Simulation summary

r2SCAN meta-GGA gives the (100) surface of Ca2CuO2Cl2 (space group #139) (thickness t = 9.6 Å) a specific surface energy of 0.97 J/m2.
HSE06 hybrid DFT gives the (101) surface of CrNi5 (space group #123) (thickness t = 9.5 Å) (remark: doubtful: it includes the strain energy of another functional's geometry) a specific surface energy of 1.52 J/m2.
HSE06 hybrid DFT gives the (101) surface of VSn2 (space group #140) (thickness t = 6.2 Å) (remark: doubtful: it includes the strain energy of another functional's geometry) a specific surface energy of 0.69 J/m2.
HSEsol gives the (11-20) surface of Ti3VCN3 (space group #160) (thickness t = 4.4 Å) (remark: doubtful: it includes the strain energy of another functional's geometry) a specific surface energy of 3.34 J/m2.
r2SCAN+SOC predicts that the (010) surface of Sc3PTe (space group #11) (thickness t = 5.8 Å) (remark: doubtful: it includes the strain energy of another functional's geometry) has a specific surface energy of 1.30 J/m2.
optB88-vdW predicts that the (11-20) surface of Ta2CN (space group P-6m2) (7.4 Å film) (remark: doubtful: it includes the strain energy of another functional's geometry) has a specific surface energy of 3.08 J/m2.
r2SCAN meta-GGA predicts that the (100) surface of FePt2Ni8 (space group #12) (thickness t = 12.3 Å) has a specific surface energy of 2.34 J/m2.
PBEsol+U predicts that the (100) surface of PrRh2Si2 (space group #139) (thickness t = 6.1 Å) (remark: doubtful: it includes the strain energy of another functional's geometry) has a specific surface energy of 2.00 J/m2.
SevenNet-0 (machine-learned potential) gives the (010) surface of Ca3Pt4Si2 (space group C2/m) (6.4 Å film) a specific surface energy of 0.99 J/m2.
GGA-PBEsol predicts that the (110) surface of SnSe (space group I4/mmm) (12.1 Å film) has a specific surface energy of 0.23 J/m2.
r2SCAN meta-GGA gives the (100) surface of ordered In0.2Ga0.8Sb (space group #44) (thickness t = 4.4 Å) a specific surface energy of 0.44 J/m2.
r2SCAN meta-GGA predicts that the (010) surface of Cs2NaVO4 (space group #11) (thickness t = 12.3 Å) has a specific surface energy of 0.36 J/m2.